First-principles data

[HSE06 on r2SCAN geometries] amorphous InGaZnO4 of low density (5.53 g/cm³), O atom (bonded to 1 In, 2 Ga and 1 Zn; 3.19 Å from the defect) at an O vacancy holding one H (charge -1; as H on metal; the missing O was bonded to 1 Ga and 3 Zn; nearest metals Zn at 2.0 Å, Ga at 2.2 Å, Zn at 2.5 Å, Zn at 2.5 Å and Zn at 2.7 Å) (remark: such values missed their lab check; a learned potential made the glass; it may ionize in a larger cell; metals trap two of the electrons, and in HSE06 such forms are almost never as stable as charge +1): C_Q(¹⁷O) = -2.17 MHz
[harmonic transition-state theory on rev-vdW-DF2] reaction Ru(dmbd)(CO)3* → Ru(CH3C(CH)C(CH2)CH3)(CO)3* + H* on Ru(0001) precovered with 5.0 O per nm², 1.59 nm² cell, dmbd: 2,3-dimethylbutadiene (remark: this method missed its lab check on clean surfaces' barriers; may be too fast, as any rise to the separated fragments isn't counted): log10 of the forward rate constant in s⁻¹ at 200 °C = 4.4, log10 of the forward rate constant in s⁻¹ at 300 °C = 6.0, log10 of the forward rate constant in s⁻¹ at 400 °C = 7.1, log10 of the reactive sticking probability at 300 °C, assuming no blocking by the layer = 0.0
[HSE06+D3(BJ)//r2SCAN+rVV10] Ti_4 cluster on low-cristobalite SiO2(101) with 4.9 single silanol groups per square nanometre, lowest-energy structure found, unreacted with the surface (remark: the same calculation in r2SCAN+rVV10 missed its lab check; may include a change of the surface itself; rests on an intact structure that is metastable against reacting with the surface): Eb = [n E_adatom/slab − E_cluster/slab − (n − 1) E_slab]/n = 1.23 eV, mean adsorption energy per atom relative to free atoms (positive = exothermic) = 2.23 eV, binding energy relative to separate adsorbed clusters of 2 and 2 atoms (positive if bound) = 0.46 eV
[r2SCAN+rVV10] Si(111) with a monolayer of H (one on each outermost Si atom), etch step (*Si)GeHCl2 + HF(g) + H2O(g) → *SiH + GeHCl2F(g) + H2O(g) (HF breaking the last Ge-Si back bond, with H2O as the proton's relay), simulation cell of 1.15 nm² (remark: not checked against measurements): total adsorption energy of the two co-adsorbed reactants (negative for exothermic adsorption) = -0.88 eV, energy of the separated products relative to the separated reactants = 0.04 eV, ΔE_rxn from isolated reactants to adsorbed products (before desorption) = -0.46 eV, E_des (both gaseous products together) = 0.50 eV
[r2SCAN+rVV10] amorphous HfO2 film surface with an areal OH density of 6.7/nm², reaction O-H* + Ru(EtCp)(dmpd) → O-Ru(dmpd)* + EtCpH (Ru(EtCp)(dmpd) = (2,4-dimethylpentadienyl)(ethylcyclopentadienyl)ruthenium), A = 1.19 nm² per cell (remark: one patch of a glass that a learned potential made): interatomic distance across the newly formed Ru–O bond in the relaxed product = 2.06 Å
[HSE06-D3(BJ)//r2SCAN+rVV10] unmodified β-Si3N4(0001) surface, etch step HBr(g) → Br (on 1 Si) + H (on 1 N) (HBr splitting its H-Br bond, starting over Si and N), surface area of 1.50 nm² per cell (remark: not checked against measurements; the surface is metastable, as it has a lower form): reactant adsorption energy before reaction (negative means binding) = -0.95 eV, E(product) − E(separated reactants) = -3.68 eV
[ωB97X-D3(BJ)] gaseous OH⁻, singlet, anion of: hydroxyl radical: interatomic distance d(O-H) = 0.965 Å
[CCSD(T)//ωB97X-D3(BJ)] dissociative ionization of gas-phase GeF2Br2 by electron impact to give GeFBr2⁺ + F + 2e⁻ (remark: not checked against measurements): thermochemical threshold Eth(0 K) = 13.68 eV
[HSE06 hybrid DFT] water molecule taken up intact or as two OH groups by an amorphous oxide of indium, gallium and zinc in the atomic ratio 1:1:2, at a site beside a void where it rests at charge 0 as two hydroxyls, with O bonded to Ga at 1.85 Å, Zn at 2.07 Å, and O bonded to Zn at 2.03 Å, In at 2.19 Å, Zn at 2.44 Å, Fermi level at the conduction band minimum, against water vapour (remark: a learned potential made the glass; not checked against measurements, and a related check on crystals missed; without dispersion; one site in one model): formation energy in charge state 0 = -1.00 eV
[r2SCAN meta-GGA] amorphous In-Ga-Zn oxide (In:Ga:Zn = 3:1:2), O atom (bonded to 2 In and 1 Zn; 3.94 Å from the defect) at an O vacancy (charge 0; the missing O was bonded to 1 In, 2 Ga and 1 Zn; nearest metals In at 1.7 Å, Ga at 2.0 Å, Zn at 2.1 Å, Ga at 2.2 Å and In at 3.7 Å) (remark: such values missed their lab check; a learned potential made the glass; it may ionize in a larger cell): C_Q(¹⁷O) = 4.31 MHz, electric-field-gradient (EFG) asymmetry η = 0.25